Simulation summary

hcp iridium, at 15 gigapascals | r2SCAN | lowest Γ-point phonon frequency excluding acoustic modes (imaginary reported as negative): 132.5 cm^-1
hexagonal ordered ScGa0.5Al0.5O3 (space group P-6m2) | SevenNet-l3i5 (machine-learned potential) | lowest Γ-point phonon frequency excluding acoustic modes (imaginary reported as negative): 120.9 cm^-1
cubic magnesium nitride (Mg4N) (space group Pm-3m) | PBE | lowest Γ-point phonon frequency excluding acoustic modes (imaginary reported as negative): 200.3 cm^-1
2H delafossite YCuO2, at 9 gigapascals | PBE | lowest Γ-point phonon frequency excluding acoustic modes (imaginary reported as negative): 23.24 cm^-1 | average ε_∞: 5.014
Pd2SeTe (space group P-6m2), -2% biaxial strain in the (0001) plane | PBE | lowest Γ-point phonon frequency excluding acoustic modes (imaginary reported as negative): 86.82 cm^-1
orthorhombic tridymite (SiO2) (space group C2221) | PET-OMat-S (machine-learned potential) | lowest Γ-point phonon frequency excluding acoustic modes (imaginary reported as negative): 46.05 cm^-1
tetragonal ordered ZnS0.5Se0.5 (space group P-4m2), -1% isotropic strain within the (001) plane | PBE | lowest Γ-point phonon frequency excluding acoustic modes (imaginary reported as negative): 66.25 cm^-1 | average ε_∞: 6.601 | polarization-averaged long-wavelength refractive index: 2.569
ScIn4GaN6 (space group C2/m) | MACE-MPA-0 (machine-learned potential) | lowest Γ-point phonon frequency excluding acoustic modes (imaginary reported as negative): 28.24 cm^-1
tetragonal Na2Au intermetallic (space group I4/mcm) | MACE-MPA-0 (machine-learned potential) | lowest Γ-point phonon frequency excluding acoustic modes (imaginary reported as negative): 54.56 cm^-1
cubic GeNiSi (space group F-43m), constrained to the CoNiSi lattice | PBEsol | lowest Γ-point phonon frequency excluding acoustic modes (imaginary reported as negative): 293.8 cm^-1
hexagonal GaZn intermetallic (space group P-6m2) | PBEsol | lowest Γ-point phonon frequency excluding acoustic modes (imaginary reported as negative): 41.51 cm^-1
Ti3NbO8 (space group Immm) | SevenNet-l3i5 (machine-learned potential) | lowest Γ-point phonon frequency excluding acoustic modes (imaginary reported as negative): 56.32 cm^-1
KLuF4 (space group R-3m) | PBE | lowest Γ-point phonon frequency excluding acoustic modes (imaginary reported as negative): 86.68 cm^-1
tetragonal tin hafnium oxide (SnHfO4) (space group I41md) | PBE | lowest Γ-point phonon frequency excluding acoustic modes (imaginary reported as negative): 73.27 cm^-1 | average ε_∞: 4.601 | polarization-averaged long-wavelength refractive index: 2.145 | birefringence Δn (n_e − n_o): 0.124
ZnIrAs2 (space group R3m) | MACE-MPA-0 (machine-learned potential) | lowest Γ-point phonon frequency excluding acoustic modes (imaginary reported as negative): 39.42 cm^-1
orthorhombic ordered Si0.125Ge0.875 (space group Amm2), +2% uniaxial strain parallel to [010] | Tersoff (force field) | lowest Γ-point phonon frequency excluding acoustic modes (imaginary reported as negative): 109.5 cm^-1
orthorhombic ordered Sn0.5Ge0.5O2 (space group Cmmm), -1.5% uniaxial strain parallel to [010] | rigid-ion Morse (force field) | lowest Γ-point phonon frequency excluding acoustic modes (imaginary reported as negative): 174.7 cm^-1
hexagonal ordered Ru2Ge0.5Si0.5 (space group P-6) | PET-OMat-S (machine-learned potential) | lowest Γ-point phonon frequency excluding acoustic modes (imaginary reported as negative): 57.06 cm^-1
rock-salt MgS (space group Fm-3m), +2% biaxial strain in the (001) plane | PBEsol | lowest Γ-point phonon frequency excluding acoustic modes (imaginary reported as negative): 197.1 cm^-1 | average ε_∞: 5.535 | polarization-averaged long-wavelength refractive index: 2.353 | birefringence Δn (n_e − n_o): -0.016; vs lab value: unstrained MgS (halite structure, Fm-3m): refractive index = 2.27 (at 589 nm); unstrained MgS (rock-salt, Fm-3m): electronic permittivity = 5.11
tetragonal lead hafnium zirconium oxide (Pb3Hf2ZrO9) (space group P4/mmm) | SevenNet-l3i5 (machine-learned potential) | lowest Γ-point phonon frequency excluding acoustic modes (imaginary reported as negative): -119.6 cm^-1
tetragonal strontium hafnium niobium oxide (Sr2HfNbO6) (space group P4/mmm) | PBE | lowest Γ-point phonon frequency excluding acoustic modes (imaginary reported as negative): -130.6 cm^-1
orthorhombic tungsten chromium boride (WCr2B3) (space group Amm2) | PET-OMat-S (machine-learned potential) | lowest Γ-point phonon frequency excluding acoustic modes (imaginary reported as negative): 128.8 cm^-1
h-scandium mononitride | PBEsol | lowest Γ-point phonon frequency excluding acoustic modes (imaginary reported as negative): 240.4 cm^-1
SnSiO4 (space group I41md) | rigid-ion Morse (force field) | lowest Γ-point phonon frequency excluding acoustic modes (imaginary reported as negative): -213.0 cm^-1
1T-niobium(IV) selenide (space group P-3m1), -2% isotropic strain within the (0001) plane | GFN1-xTB (tight binding) | lowest Γ-point phonon frequency excluding acoustic modes (imaginary reported as negative): 112.0 cm^-1
trigonal In2AlSb2As (space group P3m1) | PBEsol | lowest Γ-point phonon frequency excluding acoustic modes (imaginary reported as negative): 32.36 cm^-1
tetragonal AuIn intermetallic (space group P4/mmm), +3% uniaxial strain parallel to [001] | r2SCAN | lowest Γ-point phonon frequency excluding acoustic modes (imaginary reported as negative): 49.75 cm^-1
tetragonal ordered NaTa0.5Nb0.5O3 (space group P4/mmm) | r2SCAN | lowest Γ-point phonon frequency excluding acoustic modes (imaginary reported as negative): -163.1 cm^-1
tetragonal ordered Ge0.8Sn0.2 (space group I-4m2) | GFN1-xTB (tight binding) | lowest Γ-point phonon frequency excluding acoustic modes (imaginary reported as negative): 28.77 cm^-1
rhombohedral ordered InGa0.5Al0.5O3 (space group R3) | SevenNet-0 (machine-learned potential) | lowest Γ-point phonon frequency excluding acoustic modes (imaginary reported as negative): 130.9 cm^-1
rhombohedral Sn5Ge6Si3 (space group R3m) | GFN1-xTB (tight binding) | lowest Γ-point phonon frequency excluding acoustic modes (imaginary reported as negative): 20.06 cm^-1
tetragonal bismuthyl chloride | PBE+D3(BJ) | lowest Γ-point phonon frequency excluding acoustic modes (imaginary reported as negative): 69.65 cm^-1 | average ε_∞: 6.152